Calculated properties

We ran r2SCAN+rVV10 on tricarbonyl(1,3-cyclohexadiene)ruthenium adsorbed on a full inhibitor layer of aniline (bound by aniline → C6H6N* + ½ H2; 1.9 per nm²) on Ru(0001) (clean surface) (cell footprint 1.57 nm²) and found that its shortest distance from the molecule's H to the surface's Ru is 2.45 Å, its height of the precursor's Ru above the undisturbed layer's top heavy atom is 2.9 Å and its net Bader charge of the adsorbed molecule is -0.08 e.